DFT results

clean W(110) surface, reaction Zr(NMe2)4 → C8H23N4Zr* + H* (by C-H scission; Zr(NMe2)4 = tetrakis(dimethylamido)zirconium) at a full inhibitor layer of bis(dimethylamino)dimethylsilane (bound by SiMe2(NMe2)2 → SiC4H12N* + C2H6N*; 1.3 per nm²), 1.48 nm² surface unit cell by r2SCAN+rVV10 -> C–H distance between the reacting atoms in the transition state 1.57 Å, H–W distance between the reacting atoms in the transition state 1.84 Å, C–W distance between the reacting atoms in the transition state 2.31 Å